Calculated properties

Task: estimate the r²SCAN result for Ni2Si (space group P-62m).
Answer: optical absorption per unit volume of a small spherical particle in water between 400 and 700 nm 19 μm²/μm³ and optical absorption per unit volume of a small spherical particle in water between 700 and 1350 nm 5.3 μm²/μm³

Q: What does r²SCAN give for MgSeO4 (space group Cmcm)?
A: The Pugh's ratio B/G is 1.45, the longitudinal speed of sound is 5.85 km/s, the speed of sound (transverse waves) is 3.50 km/s, the average sound velocity is 3.88 km/s, the Debye temperature is 503 K and the glass limit of κ_lat is 1.4 W/m-K.